Simulation summary

We ran DD-r²SCANH on AlLiC [F-43m] and found that its calculated band gap is 1.9 eV.
We ran r²SCAN+D4 on LiC32O4N2H33 [P1] and found that its calculated band gap is 2.0 eV.
When B6TeO12 [R-3] is calculated with DFT-HSE06, the calculated band gap is 6.1 eV.
We ran DFT-HSE06 on LuTlO2 [R-3m] and found that its calculated band gap is 1.9 eV.